DFT results

Al5PtRhSr (Imm2, no. 44) by r²SCAN => nearest-neighbour Rh–Al distance 2.33 Å, nearest-neighbour Pt–Al distance 2.39 Å, nearest-neighbour Sr–Pt distance 3.34 Å
Ga2Pd9Ta (P4/mmm, no. 123) by r²SCAN => nearest-neighbour Pd–Ga distance 2.69 Å, smallest palladium–palladium separation d_min 2.74 Å, nearest-neighbour Ta–Pd distance 2.74 Å
RhSbS (Pmn2_1, no. 31) by r²SCAN => nearest-neighbour Rh–S distance 2.43 Å, nearest-neighbour Sb–S distance 2.52 Å
Ho2PmK3S6 (C2/m, no. 12) by r²SCAN+rVV10 => nearest-neighbour Ho–S distance 2.75 Å, nearest-neighbour Pm–S distance 2.82 Å, nearest-neighbour K–S distance 3.13 Å